At the DFT-r2SCAN level, orthorhombic B7 Fe1 Y3 (space group #63) shows a states at the Fermi level per eV per atom of its element (Y 4d) of 0.33, a states at the Fermi level per eV per atom of its element (Fe 3d) of 0.39 and a states at the Fermi level per eV per atom of its element (B 2p) of 0.067.
According to DFT-r2SCAN, orthorhombic C2 Fe1 Sc2 (space group #62) has a states at the Fermi level per eV per atom of its element (Sc 3d) of 0.37, a states at the Fermi level per eV per atom of its element (Fe 3d) of 0.50 and a states at the Fermi level per eV per atom of its element (C 2p) of 0.18.
At the DFT-r2SCAN level, orthorhombic Ga1 Mg2 Sr1 (space group #63) shows a states at the Fermi level per eV per atom of its element (Sr 4d) of 0.72, a states at the Fermi level per eV per atom of its element (Ga 4s) of 0.021 and a states at the Fermi level per eV per atom of its element (Ga 4p) of 0.74.
According to r²SCAN+rVV10, monoclinic S4 Sb1 Ti1 (space group #12) has a states at the Fermi level per eV per atom of its element (Ti 3d) of 0.79, a states at the Fermi level per eV per atom of its element (Sb 5s) of 0.34, a states at the Fermi level per eV per atom of its element (Sb 5p) of 0.033 and a states at the Fermi level per eV per atom of its element (S 3p) of 0.20.
At the DFT-r2SCAN level, orthorhombic Ir1 Rh1 Ru1 Ti1 (space group #47) shows a states at the Fermi level per eV per atom of its element (Ti 3d) of 0.89, a states at the Fermi level per eV per atom of its element (Ru 4d) of 1.21, a states at the Fermi level per eV per atom of its element (Rh 4d) of 0.68 and a states at the Fermi level per eV per atom of its element (Ir 5d) of 0.72.
At the DFT-r2SCAN level, monoclinic Cu1 N4 Ti8 (space group #12) shows a states at the Fermi level per eV per atom of its element (Cu 3d) of 0.21, a states at the Fermi level per eV per atom of its element (Ti 3d) of 0.77 and a states at the Fermi level per eV per atom of its element (N 2p) of 0.050.
According to r²SCAN+rVV10, orthorhombic Bi3 Se4 (space group #65) has a states at the Fermi level per eV per atom of its element (Bi 6s) of 0.009, a states at the Fermi level per eV per atom of its element (Bi 6p) of 0.64 and a states at the Fermi level per eV per atom of its element (Se 4p) of 0.12.
According to DFT-r2SCAN, tetragonal Ca1 Cu2 Ge2 (space group #139) has a states at the Fermi level per eV per atom of its element (Ca 3d) of 0.23, a states at the Fermi level per eV per atom of its element (Cu 3d) of 0.13, a states at the Fermi level per eV per atom of its element (Ge 4s) of 0.038 and a states at the Fermi level per eV per atom of its element (Ge 4p) of 0.39.
According to DFT-r2SCAN, tetragonal Al3 Au5 (space group #123) has a states at the Fermi level per eV per atom of its element (Au 5d) of 0.055 and a states at the Fermi level per eV per atom of its element (Al 3p) of 0.23.
At the DFT-r2SCAN level, orthorhombic Pd1 Y2 (space group #62) shows a states at the Fermi level per eV per atom of its element (Y 4d) of 1.19 and a states at the Fermi level per eV per atom of its element (Pd 4d) of 0.16.
At the DFT-r2SCAN level, orthorhombic Bi1 In2 Mo1 O8 (space group #65) shows a states at the Fermi level per eV per atom of its element (Bi 6s) of 0.27, a states at the Fermi level per eV per atom of its element (Bi 6p) of 0.024, a states at the Fermi level per eV per atom of its element (In 5s) of 0.004, a states at the Fermi level per eV per atom of its element (In 5p) of 0.009, a states at the Fermi level per eV per atom of its element (Mo 4d) of 0.28 and a states at the Fermi level per eV per atom of its element (O 2p) of 0.10.
At the DFT-r2SCAN level, PtCuAu14 (space group Amm2) shows a states at the Fermi level per eV per atom of its element (Pt 5d) of 0.46, a states at the Fermi level per eV per atom of its element (Cu 3d) of 0.16 and a states at the Fermi level per eV per atom of its element (Au 5d) of 0.11.
According to DFT-r2SCAN, orthorhombic In2 Mg3 Zn1 (space group #72) has a states at the Fermi level per eV per atom of its element (Zn 3d) of 0.009, a states at the Fermi level per eV per atom of its element (In 5s) of 0.052 and a states at the Fermi level per eV per atom of its element (In 5p) of 0.63.
At the DFT-r2SCAN level, monoclinic La1 P2 Pd3 (space group #12) shows a states at the Fermi level per eV per atom of its element (La 5d) of 0.44, a states at the Fermi level per eV per atom of its element (La 4f) of 0.074, a states at the Fermi level per eV per atom of its element (Pd 4d) of 0.33 and a states at the Fermi level per eV per atom of its element (P 3p) of 0.43.
At the DFT-r2SCAN level, tetragonal Ag1 Ca5 Cu2 (space group #140) shows a states at the Fermi level per eV per atom of its element (Ca 3d) of 0.48, a states at the Fermi level per eV per atom of its element (Cu 3d) of 0.049 and a states at the Fermi level per eV per atom of its element (Ag 4d) of 0.026.
According to DFT-r2SCAN, Co3Ni2 (space group R-3m) has a states at the Fermi level per eV per atom of its element (Co 3d) of 0.69 and a states at the Fermi level per eV per atom of its element (Ni 3d) of 0.72.
At the DFT-r2SCAN level, rhombohedral Ce4 N8 Pa3 U1 (space group #166) shows a states at the Fermi level per eV per atom of its element (Ce 5d) of 0.36, a states at the Fermi level per eV per atom of its element (Ce 4f) of 0.89, a states at the Fermi level per eV per atom of its element (Pa 6d) of 0.27, a states at the Fermi level per eV per atom of its element (Pa 5f) of 0.67, a states at the Fermi level per eV per atom of its element (U 6d) of 0.24 and a states at the Fermi level per eV per atom of its element (U 5f) of 1.57.
According to DFT-r2SCAN, orthorhombic Co1 In1 Mn2 (space group #44) has a states at the Fermi level per eV per atom of its element (Mn 3d) of 0.31, a states at the Fermi level per eV per atom of its element (Co 3d) of 0.29, a states at the Fermi level per eV per atom of its element (In 5s) of 0.023 and a states at the Fermi level per eV per atom of its element (In 5p) of 0.20.
At the DFT-r2SCAN level, cubic Ag1 Mg2 Rh1 (space group #225) shows a states at the Fermi level per eV per atom of its element (Rh 4d) of 0.50 and a states at the Fermi level per eV per atom of its element (Ag 4d) of 0.057.
At the DFT-r2SCAN level, monoclinic Cu7 Pd3 (space group #12) shows a states at the Fermi level per eV per atom of its element (Pd 4d) of 0.20 and a states at the Fermi level per eV per atom of its element (Cu 3d) of 0.13.
At the DFT-r2SCAN level, orthorhombic Al1 Mn1 Y1 (space group #62) shows a states at the Fermi level per eV per atom of its element (Y 4d) of 0.40, a states at the Fermi level per eV per atom of its element (Mn 3d) of 0.26 and a states at the Fermi level per eV per atom of its element (Al 3p) of 0.23.
According to DFT-r2SCAN, tetragonal Al3 Pt4 Ti1 Y2 (space group #115) has a states at the Fermi level per eV per atom of its element (Y 4d) of 0.82, a states at the Fermi level per eV per atom of its element (Ti 3d) of 1.28, a states at the Fermi level per eV per atom of its element (Pt 5d) of 0.30 and a states at the Fermi level per eV per atom of its element (Al 3p) of 0.47.
According to DFT-r2SCAN, Sc3Hf2TaN6 (space group C2/m) has a states at the Fermi level per eV per atom of its element (Sc 3d) of 0.28, a states at the Fermi level per eV per atom of its element (Hf 5d) of 0.33, a states at the Fermi level per eV per atom of its element (Ta 5d) of 1.04 and a states at the Fermi level per eV per atom of its element (N 2p) of 0.10.
According to DFT-r2SCAN, monoclinic Cu1 Pd2 Pt3 (space group #15) has a states at the Fermi level per eV per atom of its element (Pd 4d) of 1.22, a states at the Fermi level per eV per atom of its element (Pt 5d) of 1.51 and a states at the Fermi level per eV per atom of its element (Cu 3d) of 0.34.